With r²SCAN, we obtain for cleavage through a sheet of Ta on Ru sites in the (0001) plane of Ru (P63/mmc) (7.9 Ta per nm² or 1 per 2 primitive cells of the plane, neutral cell, cut between atomic planes 2.13 Å apart) a tensile stress across the cleavage plane when rigidly opened by 2.2 Å of 7.91 GPa.

Calculations on (001) cleavage of zirconium dioxide (P42/nmc, #137) (tetragonal structure, cut between atomic planes 0.56 Å apart, with O outermost on both sides) with r²SCAN yield a tensile stress across the cleavage plane when rigidly opened by 0.15 Å of 15.2 GPa, a tensile stress across the cleavage plane when rigidly opened by 0.3 Å of 22.6 GPa, a tensile stress across the cleavage plane when rigidly opened by 0.45 Å of 24.6 GPa, a tensile stress across the cleavage plane when rigidly opened by 0.6 Å of 23.7 GPa, a tensile stress across the cleavage plane when rigidly opened by 0.8 Å of 20.3 GPa and a tensile stress across the cleavage plane when rigidly opened by 1.05 Å of 15.3 GPa.